Computed values

Compound & Symmetry & Case & Method & Result \\
\hline
C$_{8}$H$_{8}$Br$_{4}$ & P2$_{1}$/c & pressurized to 2 GPa & r2SCAN+SOC & hole conductivity effective mass (directional harmonic mean) 1.306 m_e \\
Pt$_{3}$PdIn$_{2}$ & P4/mmm & - & PBEsol & ρ 15.53 g/cc; average distance from each atom to its closest neighbor 2.786 Å; lattice constant a 2.979 Å; mean distance between the palladium site and the 12 closest atoms 2.840 Å \\
Co5PdAl6 & Cmmm & +1.5% uniaxial strain along [010] & MS-B86bl & net magnetic moment μ 0.2 Bohr magnetons per atom \\
URe$_{2}$ & Cmcm & - & r²SCAN & ΔH$_{f}$ 0.0 eV/atom \\